DFT results

r²SCAN+rVV10 with HSE06 band edges predicts that the P6₃mc GaN (101̄0)/P3̄1m SrSb₂O₆ (112̄0) heterojunction, lattice match 3 has a valence-band offset (GaN minus SrSb₂O₆) of 2.00 eV and a conduction-band offset (GaN minus SrSb₂O₆) of 0.342 eV.
r²SCAN+rVV10 gives a R3̄ ZnPtF₆ (011̄2)/Ia3̄ Lu₂O₃ (100) junction a separation work of 1.56 J/m^2, a shortest nearest-neighbor distance across the interface of 1.82 angstrom and an interface dipole potential step ΔV of 2.52 eV.
r²SCAN predicts that a FeTi gate electrode on a-Al₂O₃ (remark: a learned potential made the glass; this method failed a lab check: effective work function on HfO₂) has an EWF of 3.54 eV.
r²SCAN+rVV10 gives Fm-3m Ir(111) on P63/mmc Re(0001), fit 2 a separation work of 5.51 J/m^2, a shortest nearest-neighbor distance across the interface of 2.53 angstrom and a junction contact potential of 0.494 eV.
r²SCAN+rVV10 predicts that Pd(111) on ZrO2(−111) (baddeleyite structure) (remark: this method failed a lab check: a work of adhesion's change between two substrates) has an ideal work of separation (W_sep) of 1.32 J/m^2, a work of adhesion W_ad (at most 2γ_metal) of 1.32 J/m^2 and a wetting angle of 108 deg.
r²SCAN+rVV10 gives an Im3̄m Fe (100)/Pnma CaSnO₃ (010) junction a shortest nearest-neighbor distance across the interface of 1.83 angstrom and an interface dipole potential step ΔV of -0.593 eV.
r²SCAN gives TiTaRe2 [Fm-3m] a modulus of rigidity (G) of 125 GPa and a Young's modulus of 325 GPa.
r²SCAN+rVV10 gives a P4₂/mnm MgF₂ (100)/P6₃/mmc LiNbO₂ (0001) junction a separation work of 0.358 J/m^2, a shortest nearest-neighbor distance across the interface of 1.94 angstrom and an interface dipole potential step ΔV of 1.20 eV.
r²SCAN+rVV10 predicts that P63mc BeO(0001)B on R-3c Al2O3(01-12), fit 2 has a separation work of 1.72 J/m^2, a shortest nearest-neighbor distance across the interface of 1.53 angstrom and an interface dipole potential step ΔV of -1.00 eV.
HSE06 with spin–orbit coupling gives the Si₁₋ₓGeₓ (x = 0.4375)/Si₁₋ₓGeₓ (x = 0.0625) interface on a (001) Si substrate a conduction-band offset (Si₀.₉₃₇₅Ge₀.₀₆₂₅ minus Si₀.₅₆₂₅Ge₀.₄₃₇₅) of -0.133 eV, a valence-band offset (Si₀.₅₆₂₅Ge₀.₄₃₇₅ minus Si₀.₉₃₇₅Ge₀.₀₆₂₅) of 0.390 eV, a theoretical energy gap of Si₀.₅₆₂₅Ge₀.₄₃₇₅ of 0.816 eV and a theoretical energy gap of Si₀.₉₃₇₅Ge₀.₀₆₂₅ of 1.07 eV.
r²SCAN gives Pb on GaP(110) an interface energy per unit area of 0.757 J/m^2.
r²SCAN gives the (11-21) surface of Hf6CoSb2 [P-62m] (no spin) a surface energy γ of 1.75 J/m^2.
r²SCAN gives S₅Se₂TeZn₈ [P4̄] a net magnetization of 0.00 Bohr magnetons per atom.
r²SCAN+rVV10 with HSE06 band edges predicts that the Fm3̄m BaF₂ (110)/Pnma PbBr₂ (100) heterojunction has a valence-band offset (BaF₂ minus PbBr₂) of -0.369 eV and a conduction-band offset (BaF₂ minus PbBr₂) of 4.95 eV.
r²SCAN gives Al₃Ni₂RuY₃ [P6̄2m] a modulus of rigidity (G) of 31 GPa and a Young's modulus of 84 GPa.
an optimally tuned hybrid (PBE-based, with a spin-orbit correction) gives BiInMgO₆Zn [R3] a min. direct gap minus E_g (optimally tuned hybrid DFT) of 0.14 eV.